{"compound": "fivefold-coordinated site on ScF3(100)", "system": "reaction Sc(NMe2)* + F* + Ga(NMe2)3(g) → Sc(NMe2)2* + GaF(NMe2)2(g) at a top Sc atom (originally bonded to 5 F), 1.62 nm² cell", "method": "ωB97M-V//r2SCAN+rVV10", "remark": "not checked against measurements; a state may be metastable", "energy change on ligand uptake [eV]": 0.84}
{"compound": "the aqueous cleavage of the Si-N bond of Si(NH2)2(OH)-NHSiH3 (a cluster model of silicon nitride) by water (helped by acetic acid)", "system": "3 further explicit waters, etchant at 1 mol/L, associative path", "method": "PBE0-D3(BJ)/SMD//B3LYP-D4", "remark": "this method missed its lab check; in ωB97M-V/SMD it lies below a neighboring minimum, so is no barrier from that side", "Gibbs energy ΔG of transition state 2 (transfer of hydrogen) relative to the infinitely separated reactants at 25 °C [kJ mol⁻¹]": -0.2, "TS5 Gibbs free energy w.r.t. reactants at infinite separation (H transfer, 25 °C) [kJ mol⁻¹]": -16.2}
{"compound": "bare Ru(0001)", "system": "reaction Ru(cymene)(chd) → Ru(cymene)* + chd* (Ru(cymene)(chd) = (1,3-cyclohexadiene)(p-cymene)ruthenium) at a full inhibitor layer of acetic acid (bound by AcOH → C2H3O2* + ½ H2; 7.6 per nm²), 1.57 nm² cell, gas at 10 Pa", "method": "transition-state theory on optB88-vdW//r2SCAN+rVV10", "remark": "not checked against measurements; a surface atom is drawn up, over an unknown barrier; from a constrained structure, not a true saddle; the final products' energy is unknown; the inhibitors move aside, over an unknown barrier; with estimated vibrations", "log10 of the net rate per site in s⁻¹ at 150 °C, ignoring competing reactions": -73.1, "log10 of the net rate per site in s⁻¹ at 250 °C, ignoring competing reactions": -59.7, "log10 of the net rate per site in s⁻¹ at 350 °C, ignoring competing reactions": -50.5}
{"compound": "2H-WSe2 (P63/mmc) with a substitutional Re_W density of 6.7×10²⁰ cm⁻³ (4.17% of the W sublattice)", "system": "bulk layered crystal, periodic array of neutral dopants, at the undoped r2SCAN+rVV10 lattice, site symmetry mm2, no spin-orbit coupling", "method": "LAK on r2SCAN+rVV10 geometries", "remark": "not checked against measurements; another form is close in energy, and other methods may prefer it", "calculated mean energy of the majority-spin Re d level in the gap (above the valence band edge) [eV]": 0.75, "calculated bottom of the majority-spin Re d level in the gap (above the valence band edge) [eV]": 0.55, "calculated top of the majority-spin Re d level in the gap (above the valence band edge) [eV]": 0.840, "filling of the majority-spin Re d level in the gap [%]": 100, "share on Re of the majority-spin Re d level in the gap [%]": 31}